First-principles data

PBEsol predicts that CrB-type BNi (+2% (001) biaxial strain) has a maximum first-shell Ni–neighbour separation r_max of 2.179 angstrom and a strain perpendicular to the (001) plane of -1.870 %. PBE gives GaB2P3 in P3m1 a lowest zone-centre optic mode frequency (negative when imaginary) of 102.8 cm-1.